First-principles data

crystal  case  theory  remark  quadrupole coupling C_Q of ⁷¹Ga [MHz]
amorphous oxide of In and Ga in the atomic ratio 1:5  Ga atom (bonded to 4 O; 3.49 Å from the defect) at an O vacancy holding one H (charge +1; as H on metal; the missing O was bonded to 3 Ga; nearest metals Ga at 2.0 Å, Ga at 2.1 Å, Ga at 2.2 Å, In at 3.5 Å and In at 3.7 Å)  HSE06 on r2SCAN geometries  such values missed their lab check; a learned potential made the glass  22.6